First-principles data

ordered In0.2Ga0.4Al0.4P0.6Sb0.4 [Cm] / DFT-LDA / enthalpy of mixing ΔH_mix from the Imm2 end members Ga3Al2P3Sb2 and In3Al2P3Sb2 10.25 meV/atom